Computed values

Measurements on CdI2 (phase not stated) find a band gap of 3.48 eV. According to optB88-vdW, 24H-CdI2 (space group P3m1) has a theoretical band gap of 2.43 eV.
According to DFT (PBEsol), Si$_2$GeO$_6$ (space group C222) (remark: doubtful: the cell and its end members may not have kept one structure) has an energy of mixing from SiO2 and GeO2 in the P6222 structure of 3.328 meV/atom.
According to DFT (PBEsol), substitutional zirconium on the scandium site ($\mathrm{Zr_{Sc}}$) in scandium monosulphide (ScS) (space group Immm) (-0.75% equibiaxial strain parallel to (110), Zr doping level 12.5%) has a density of states within about 0.4 eV of the Fermi level of 0.505 states/eV per atom.
At the optB88-vdW level, substitutional zirconium on the scandium site ($\mathrm{Zr_{Sc}}$) in scandium orthoaluminate (ScAlO$_3$) (space group R3c) (doped with 25% zirconium) shows a net spin moment of the cell of 0.998 μB and a largest spin moment on one atom of 0.427 μB.